{"formula": "CaLaIn6", "sg": "Fm-3m", "xc": "DFT (r2SCAN)", "spectral width of the hyperbolic region [eV]": 0.00, "C* value in CIELAB colour space": 3, "L*": 91, "CIELAB a*": -1, "CIELAB b*": 3, "lowest principal plasma energy [eV]": 5.75}
{"formula": "Te3Se3", "sg": "R3", "xc": "r²SCANh", "total magnetic moment per atom [Bohr magnetons per atom]": 0.0}